Within PET-OMat-S (machine-learned potential), monoclinic ordered Sn0.5Ge0.5Se2 (space group C2/m, #12) (remark: doubtful: it includes the strain energy of another functional's geometry) is found to have a formation energy of -0.20 eV/atom.
hexagonal Ta2NbN3 (space group P-62m, #189) was studied in DFT (PBEsol), where its formation energy equals -1.37 eV/atom.
tetragonal ordered HfSn0.5Si0.25Ge0.25O4 (space group P-4m2, #115) was studied in DFT (PBEsol) (remark: doubtful: it includes the strain energy of another functional's geometry), where its formation energy equals -2.64 eV/atom.
A sheet of monoclinic Hf3TaS3Se5 (space group Pm, #6) (1L nanosheet) was studied in DFT-LDA (remark: doubtful: it includes the strain energy of another functional's geometry), where its formation energy equals -1.26 eV/atom.
Within PBE+D3(BJ), monoclinic GePbSi2C3Sn (space group Pm, #6) (remark: doubtful: it includes the strain energy of another functional's geometry) is found to have a formation energy of 0.59 eV/atom.
A sheet of rhombohedral MoSn2S6 (space group R-3, #148) (1L nanosheet) was studied in PET-OMat-S (machine-learned potential) (remark: doubtful: it includes the strain energy of another functional's geometry), where its formation energy equals -0.41 eV/atom.
Within DFT (PBEsol), rhombohedral InGaO3 (space group R3c, #161) is found to have a formation energy of -1.79 eV/atom.
Within DFT (PBE), cubic Li4NaAg3S4 (space group P-43m, #215) is found to have a formation energy of -0.79 eV/atom.
Within DFT-LDA, TiSn2Se6 (space group C2/m) (remark: doubtful: it includes the strain energy of another functional's geometry) is found to have a formation energy of -0.59 eV/atom.
Within r2SCAN+D3(BJ), rhombohedral Sc4SbAs3Se8Te4 (space group R3m, #160) is found to have a formation energy of -0.85 eV/atom.
Within DFT-LDA, rhombohedral ordered Na0.5Li0.5Ta0.5Nb0.5O3 (space group R3, #146) (remark: doubtful: it includes the strain energy of another functional's geometry) is found to have a formation energy of -2.91 eV/atom.
triclinic Ga5AlSb2As4 (space group P1, #1) was studied in MACE-MPA-0+D3(BJ) (machine-learned potential), where its formation energy equals -0.24 eV/atom.
Fe2P-type palladium silicide was studied in DFT (PBE) (remark: doubtful: it includes the strain energy of another functional's geometry), where its formation energy equals -0.67 eV/atom. Measurements on Pd2Si (P-62m) find a formation enthalpy of -240 kJ/mol, or -0.828 eV/atom (298 K).
Within DFT (PBE), tetragonal RbFe2Bi2 (space group I4/mmm, #139) (remark: doubtful: it includes the strain energy of another functional's geometry) is found to have a formation energy of 0.18 eV/atom.
Within r2SCAN+rVV10, monoclinic Ta3ReS4Te4 (space group Pm, #6) (remark: doubtful: it includes the strain energy of another functional's geometry) is found to have a formation energy of -0.74 eV/atom.
Within SevenNet-0 (machine-learned potential), orthorhombic PdNi (space group Pmmn, #59) is found to have a formation energy of 0.06 eV/atom.
TiSi2-type titanium digermanide was studied in DFT (PBE), where its formation energy equals -0.42 eV/atom.
Within r2SCAN+rVV10, monoclinic TiV3O8 (space group P2/m, #10) (remark: doubtful: it includes the strain energy of another functional's geometry) is found to have a formation energy of -2.85 eV/atom.
Within DFT (PBEsol), SnGe2S2O4 (space group P1) is found to have a formation energy of -1.12 eV/atom.
tetragonal NbV5Ga2 (space group P-4m2, #115) was studied in r2SCAN meta-GGA (remark: doubtful: it includes the strain energy of another functional's geometry), where its formation energy equals -0.20 eV/atom.
Within optB88-vdW, monoclinic Ag2CuSn (space group Pm, #6) (remark: doubtful: it includes the strain energy of another functional's geometry) is found to have a formation energy of 0.17 eV/atom.
Within optB88-vdW, trigonal ScInSe3 (space group P3m1, #156) (remark: doubtful: it includes the strain energy of another functional's geometry) is found to have a formation energy of -1.14 eV/atom.
trigonal MgCdZnO3 (space group P3m1, #156) was studied in DFT (PBEsol), where its formation energy equals -1.73 eV/atom.
Within DFT-LDA, monoclinic ZrSnSe4 (space group C2/m, #12) is found to have a formation energy of -0.79 eV/atom.